Computed values

cubic TiC, -1.6% (001) biaxial strain by r2SCAN meta-GGA => bulk resistivity at room temperature 11 μΩ·cm; vs measured: unstrained TiC (cubic, Fm-3m): resistivity 52.5 μΩ cm
ordered Ba$_{0.25}$Sr$_{0.75}$F$_{2}$ in No. 221 by DFT (PBEsol) => hole conductivity effective mass (directional harmonic mean) 2.775 m_e, Voigt–Reuss–Hill shear modulus 31.76 GPa, Hill Young's modulus E$_{H}$ 82.80 GPa, ω$_{max}$(Γ) of the simulation cell 354.8 1/cm, mixing energy relative to SrF$_{2}$ and BaF$_{2}$ in the Fm-3m structure 10.94 meV per atom, VRH Poisson's ratio 0.304